Compound & Space group & System & Functional & Remark & Isotropic hyperfine coupling constant of ¹⁷⁷Hf [MHz] & ¹⁷⁷Hf dipolar HFC A$_{dip}$ (A∥ = A$_{iso}$ + 2A_dip) [MHz] \\
\hline
monoclinic HfO$_{2}$ & P2$_{1}$/c & N$_{O}$-N$_{O}$, charge -1, spin 1/2, on the O site with 4 Hf at a mean 2.20 Å and the O site with 4 Hf at a mean 2.20 Å, about Ci symmetry, nucleus: Hf with 5 O at 2.05 to 2.26 Å and 2 N at 2.11 to 2.25 Å, 2.11 Å from the atom with the most spin, mean of 2 alike & HSE06 & this charge is never the stable one; the isotropic part lacks core polarization & -24.6 & 2.71 \\